Within r2SCAN+rVV10, RbCeTeSe in R3m is found to have a Ce-site μ$_{spin}$ magnitude (incl. SOC) of 1.01 μ_B. Within r2SCAN+rVV10, Gd$_2$GeI$_2$ in P$\bar{3}$m1 is found to have a Gd-site μ$_{spin}$ magnitude (incl. SOC) of 7.03 μ_B. Within r2SCAN, Y$_2$Sc$_2$Sn$_2$O in I4/mmm is found to have an Y-site μ$_{spin}$ magnitude (incl. SOC) of 0.17 μ_B, a Sc-site μ$_{spin}$ magnitude (incl. SOC) of 0.17 μ_B and a total spin magnetization with SOC of 1.67 μB per formula unit. EuAu5In in I-4m2 was studied in r2SCAN, where its Eu-site μ$_{spin}$ magnitude (incl. SOC) equals 6.74 μ_B and its total spin magnetization with SOC equals 6.96 μB per formula unit. Within r2SCAN, Pu$_2$Zn$_{17}$ in R$\bar{3}$m is found to have a Pu-site μ$_{spin}$ magnitude (incl. SOC) of 4.78 μ_B. Within r2SCAN, TiRuRhSn in F$\bar{4}$3m is found to have a Ru-site μ$_{spin}$ magnitude (incl. SOC) of 0.46 μ_B, a Rh-site μ$_{spin}$ magnitude (incl. SOC) of 0.44 μ_B and a total spin magnetization with SOC of 0.99 μB per formula unit. InCrI$_6$ in C2 was studied in r2SCAN+U+rVV10, where its Cr-site μ$_{spin}$ magnitude (incl. SOC) equals 3.19 μ_B. Rb2PuBr4F2 in C2/m was studied in r2SCAN+rVV10, where its Pu-site μ$_{spin}$ magnitude (incl. SOC) equals 3.28 μ_B and its total spin magnetization with SOC equals 3.85 μB per formula unit.